HSE06-D3(BJ)//r²SCAN+rVV10 predicts that the reaction Al* + 3 F* + 3 HBr(g) → Al vacancy + AlBr3(g) + 3 HF(g) at a top Al atom (originally bonded to 5 F) on α-AlF3(11-20) surface (1.39 nm² cell) (remark: r2SCAN+rVV10 missed its lab check on which materials etch) has an energy of the overall reaction per atom removed of 4.30 eV.
HSE06 on r²SCAN geometries predicts that an O atom (bonded to 3 Ga; 3.15 Å from the defect) at an O vacancy with one H 4.3 Å away (charge +1; as H on metal; the missing O was bonded to 3 Ga and 1 Zn; the metals nearest to the vacant site are Ga at 2.1 Å, Zn at 2.2 Å, Ga at 2.4 Å, Ga at 2.5 Å and Ga at 3.1 Å) in low-density non-crystalline InGaZnO4 (mass density 5.53 g/cm³) (remark: such values missed their lab check; a learned potential made the glass; the structure isn't a minimum in HSE06) has a NQCC C_Q for ¹⁷O of 5.67 MHz.
rev-vdW-DF2 gives the band of the Hf-O stretch of O bonded to Hf and Zn (mixed with the motion of the slab's own bonds; one mode per cell) at the reacting site after the step Zn-O-H* + Hf(NMe2)4 → Zn-O-Hf(NMe2)3* + HNMe2 (earlier: ZnMe2 binds at O-H and loses Me as CH4, then H2O replaces the grafted group's Me with OH, releasing CH4) on hydroxylated (101) face of α-cristobalite SiO2 with 4.9 OH nm⁻² present as single silanols (1.6 nm² cell) (remark: the product may have lower forms) an average length of the stretching bonds of 1.907 Å.
LC-ωPBE-D3(BJ)/SMD//B3LYP-D4 predicts that F⁻ attack on Si(OH)3-OH with Si–O bond breaking in aqueous medium (1 further explicit water, etchant at 1 mol/L, associative path) (remark: this method missed its lab check; the change with temperature is unreliable; with so few waters the barrier may be far off) has a log10 of the Eyring rate constant per bond (s⁻¹) at 80 °C and 1 M etchant of 3.2.